Task: estimate the DFT (PBEsol) result for YScP2O8 in I-4m2.
Answer: static dielectric constant 11.1